Within r2SCAN+SOC, a neutral Al-on-Ir antisite in RuIrNi2Al4 in R-3m (32-atom cell, from the pure elements) is found to have a defect formation enthalpy ΔH_f of 2.35 eV. Within DFT-r2SCAN, a neutral Sn-site vacancy in cubic In1 Sn1 Sr2 in Fm-3m (relative to the pure elements, supercell of 32 atoms) (remark: doubtful) is found to have a defect formation enthalpy ΔH_f of 1.55 eV.